{"compound": "TiSn₃S₄Te₄", "space_group": "C2, No. 5", "system": "Nb dopant on a Sn site (next to 2 S and 4 Te), site fraction 1/6", "method": "HSE06", "density of electronic states g(E) within roughly 0.4 eV on either side of the Fermi level [states/eV per atom]": 0.225}
{"compound": "In", "space_group": "P6₃/m, No. 176", "system": "substitutional Pb atom (8-fold site), site fraction 1/24", "method": "PBEsol", "remark": "doubtful", "density of electronic states g(E) within roughly 0.4 eV on either side of the Fermi level [states/eV per atom]": 0.473}
{"compound": "CrB2", "space_group": "P63/mmc", "system": "neutral Cr vacancy, 48-atom cell", "method": "MS1", "density of electronic states g(E) within roughly 0.4 eV on either side of the Fermi level [states/eV per atom]": 0.321}
{"compound": "Ta2AgAl3", "space_group": "P63/mmc", "system": "neutral Ag-on-Ta antisite, 36-atom cell", "method": "r²SCAN-L", "density of electronic states g(E) within roughly 0.4 eV on either side of the Fermi level [states/eV per atom]": 0.332}
{"compound": "MoSn₅", "space_group": "I4/mcm, No. 140", "system": "neutral Sn-on-Mo antisite defect, periodic cell with 24 atoms", "method": "r²SCAN+D3(BJ)", "density of electronic states g(E) within roughly 0.4 eV on either side of the Fermi level [states/eV per atom]": 0.408}
{"compound": "Fe₃Sn₄", "space_group": "C2/m, No. 12", "system": "neutral Sn vacancy (site 1 of 2), periodic cell with 28 atoms", "method": "PBEsol", "density of electronic states g(E) within roughly 0.4 eV on either side of the Fermi level [states/eV per atom]": 0.794, "spin polarization P close to the Fermi level [%]": 1.43, "total spin moment ms of the cell [μB]": 0.230, "largest atomic spin magnetic moment [μB]": 2.251}
{"compound": "Mn₂CrGeS₆", "space_group": "R3, No. 146", "system": "neutral Cu interstitial defect, periodic cell with 30 atoms", "method": "PBEsol", "density of electronic states g(E) within roughly 0.4 eV on either side of the Fermi level [states/eV per atom]": 0.565, "spin polarization P close to the Fermi level [%]": -59.07, "total spin moment ms of the cell [μB]": 17.05, "largest atomic spin magnetic moment [μB]": 2.385}
{"compound": "Y₄GeSnSe₂", "space_group": "I4̄m2, No. 119", "system": "neutral Se-on-Ge antisite defect, periodic cell with 32 atoms", "method": "HSE06", "density of electronic states g(E) within roughly 0.4 eV on either side of the Fermi level [states/eV per atom]": 0.159}
{"compound": "NiCu2Al4", "space_group": "I4/mmm", "method": "r²SCAN+rVV10", "density of electronic states g(E) within roughly 0.4 eV on either side of the Fermi level [states/eV per atom]": 0.230}
{"compound": "TaW₃SSe₇", "space_group": "Cm, No. 8", "system": "neutral Se vacancy (site 2 of 7), periodic cell with 24 atoms", "method": "TASK", "remark": "doubtful: the average over energy may be far from the value at the Fermi level itself, and can even change the other way", "density of electronic states g(E) within roughly 0.4 eV on either side of the Fermi level [states/eV per atom]": 0.082}
{"compound": "Pd₂O₃", "space_group": "Cmmm, No. 65", "system": "neutral Pd self-interstitial, periodic cell with 30 atoms", "method": "optB88-vdW", "remark": "doubtful: the cells may differ in a second way, such as a distortion that only some of them made, so their differences needn't come from the stated change", "density of electronic states g(E) within roughly 0.4 eV on either side of the Fermi level [states/eV per atom]": 0.396}
{"compound": "Au₁₃Cu₃", "space_group": "Amm2, No. 38", "system": "neutral Au vacancy (site 6 of 7), periodic cell with 32 atoms", "method": "HISS", "density of electronic states g(E) within roughly 0.4 eV on either side of the Fermi level [states/eV per atom]": 0.213}
{"compound": "USbAs", "space_group": "P4/nmm", "method": "mBEEF", "remark": "doubtful: the cells may be in different spin or electronic states, so their differences needn't come from the stated change", "density of electronic states g(E) within roughly 0.4 eV on either side of the Fermi level [states/eV per atom]": 1.967, "spin polarization P close to the Fermi level [%]": 78.24, "largest atomic spin magnetic moment [μB]": 1.768}
{"compound": "Mg₅Au₃", "space_group": "P6₃/mcm, No. 193", "method": "PBEsol", "remark": "doubtful", "density of electronic states g(E) within roughly 0.4 eV on either side of the Fermi level [states/eV per atom]": 0.327}
{"compound": "PtAg3", "space_group": "Pm-3m", "system": "Au substituting for Ag, 1 in 24", "method": "r2SCAN", "density of electronic states g(E) within roughly 0.4 eV on either side of the Fermi level [states/eV per atom]": 0.295}
{"compound": "Ta₂CSeTe", "space_group": "P3m1, No. 156", "method": "LDA", "density of electronic states g(E) within roughly 0.4 eV on either side of the Fermi level [states/eV per atom]": 0.224}
{"compound": "Ca₄AuAg₂", "space_group": "R3̄m, No. 166", "system": "neutral Ag vacancy, periodic cell with 28 atoms", "method": "r2SCAN", "density of electronic states g(E) within roughly 0.4 eV on either side of the Fermi level [states/eV per atom]": 0.663}
{"compound": "Ta₃CrAl₂C₂", "space_group": "P3m1, No. 156", "system": "neutral Cr-on-Al antisite defect (12-fold site), periodic cell with 32 atoms", "method": "PBEsol", "density of electronic states g(E) within roughly 0.4 eV on either side of the Fermi level [states/eV per atom]": 0.524, "spin polarization P close to the Fermi level [%]": 3.52, "total spin moment ms of the cell [μB]": 2.21, "largest atomic spin magnetic moment [μB]": 2.431}
{"compound": "Nb₂CrIr₉", "space_group": "P4/mmm, No. 123", "method": "PBEsol", "density of electronic states g(E) within roughly 0.4 eV on either side of the Fermi level [states/eV per atom]": 0.614, "spin polarization P close to the Fermi level [%]": 27.06, "largest atomic spin magnetic moment [μB]": 1.520}
{"compound": "Au₄Ag₇", "space_group": "P6̄m2, No. 187", "method": "TM", "density of electronic states g(E) within roughly 0.4 eV on either side of the Fermi level [states/eV per atom]": 0.282}
{"compound": "La8Ir3Te4Se", "space_group": "R-3m", "method": "PBEsol", "density of electronic states g(E) within roughly 0.4 eV on either side of the Fermi level [states/eV per atom]": 0.707}
{"compound": "Si₆C", "space_group": "R3m, No. 160", "system": "neutral Si vacancy (site 11 of 12), periodic cell with 42 atoms", "method": "HISS", "density of electronic states g(E) within roughly 0.4 eV on either side of the Fermi level [states/eV per atom]": 0.085}
{"compound": "Mo₂V₂S₇Se", "space_group": "P3m1, No. 156", "system": "neutral Mo vacancy (site 2 of 2), periodic cell with 36 atoms", "method": "r²SCAN+rVV10", "density of electronic states g(E) within roughly 0.4 eV on either side of the Fermi level [states/eV per atom]": 0.199, "spin polarization P close to the Fermi level [%]": -42.09, "total spin moment ms of the cell [μB]": 5.795, "largest atomic spin magnetic moment [μB]": 0.956}
{"compound": "ZrPt₂S₂Te₄", "space_group": "P3m1, No. 156", "system": "neutral Zr-on-Pt antisite defect (next to 6 Te), periodic cell with 36 atoms", "method": "vdW-DF2", "density of electronic states g(E) within roughly 0.4 eV on either side of the Fermi level [states/eV per atom]": 0.344}